Within r2SCAN, YAu$_{2}$Al (P6$_{3}$/mmc, no. 194) is found to have an elastic constant (C11) of 186 GPa, an elastic constant (C12) of 93.4 GPa, an elastic constant (C13) of 77.2 GPa, an elastic constant (C33) of 156 GPa and an elastic constant (C44) of 50.7 GPa. Tl$_{2}$PbRh$_{2}$O$_{6}$ (C2/m, no. 12) was studied in r2SCAN, where its distance to the next valence band equals 0.07 eV. Within r2SCAN, Ga$_{8}$BiAs$_{7}$ (F$\bar{4}$3m, no. 216) is found to have a distance to the next valence band of 0.00 eV. Within r2SCAN+U, K$_{3}$Sr$_{2}$WO$_{6}$ (P$\bar{1}$, no. 2) is found to have an electron density of states mass of 0.83 m_e, an effective density of conduction states at 300 K of 1.9e+19 per cm³, a distance to the next conduction band of its spin of 0.35 eV, a distance to the conduction bottom of the other spin of 0.23 eV, a hole mass of 28 m_e and a hole density of states mass of 15 m_e. Sr$_{3}$In$_{3}$Al$_{2}$ (C2/m, no. 12) was studied in r2SCAN, where its absorption of a small sphere in water (400 to 700 nm) equals 21 μm²/μm³ and its absorption of a small sphere in water (700 to 1350 nm) equals 6.4 μm²/μm³. Ba$_{2}$Pt$_{8}$P (Amm2, no. 38) was studied in r2SCAN, where its states at Fermi level with spin-orbit coupling equals 0.40 per eV per atom. Within r2SCAN, FrIF$_{4}$ (I4/mcm, no. 140) is found to have an electron mass (in the ab plane) of 0.95 m_e and an electron mass (along c) of 1.0 m_e. C$_{21}$H$_{17}$AsO (P2$_{1}$, no. 4) was studied in r2SCAN+rVV10, where its volume equals 9.9 Å³/atom. Within HSE06, Rb$_{2}$TiF$_{8}$ (C2/m, no. 12) is found to have a calculated least direct gap of 5.52 eV and a calculated band gap with spin-orbit coupling of 5.49 eV. Cs2BaPa2O7 (I4/mmm) was studied in r2SCAN, where its electrons per atom (filled shells, Pa 5f) equals 1.5, its band centre from the valence band top (filled shells, Pa 5f) equals -1.70 eV, its electrons per atom (filled shells, O 2p) equals 4.8 and its band centre from the valence band top (filled shells, O 2p) equals -1.89 eV. Rb$_{2}$CdCr$_{2}$O$_{8}$·2H$_{2}$O (P$\bar{1}$, no. 2) was studied in r2SCAN, where its electrons per atom (filled shells, Rb 4p) equals 6.0, its band centre from the valence band top (filled shells, Rb 4p) equals -8.15 eV, its electrons per atom (filled shells, Cd 4d) equals 9.9, its band centre from the valence band top (filled shells, Cd 4d) equals -5.90 eV, its electrons per atom (filled shells, Cr 3d) equals 3.9 and its band centre from the valence band top (filled shells, Cr 3d) equals -3.38 eV. Within r2SCAN, Ta6W5Ir (Immm) is found to have an elastic constant (C44) of 103 GPa, an elastic constant (C55) of 132 GPa and an elastic constant (C66) of 103 GPa. NiPtAl$_{2}$ (P4/mmm, no. 123) was studied in r2SCAN, where its states at the Fermi level per eV per atom of its element (Ni 3d) equals 0.42, its states at the Fermi level per eV per atom of its element (Pt 5d) equals 0.32 and its states at the Fermi level per eV per atom of its element (Al 3p) equals 0.23. Within r2SCAN, BaAuSn$_{2}$ (Cmcm, no. 63) is found to have a unscreened plasma energy of free electrons of 3.97 eV, a least unscreened plasma energy over polarisations of 2.29 eV, a lowest plasmon of 11.00 eV, a sunlight absorbed by an opaque piece of 46 %, a daylight through a 10 nm film of 29 % and a width of hyperbolic range of 0.00 eV. PdZnAl$_{4}$ (I4$_{1}$/amd, no. 141) was studied in r2SCAN, where its unscreened plasma energy of free electrons equals 6.97 eV, its least unscreened plasma energy over polarisations equals 6.86 eV, its lowest plasmon equals 15.73 eV, its sunlight absorbed by an opaque piece equals 32 %, its daylight through a 10 nm film equals 32 % and its width of hyperbolic range equals 0.00 eV. Pd$_{3}$AuO$_{6}$ (Cmmm, no. 65) was studied in r2SCAN, where its energy of formation equals -0.40 eV/atom.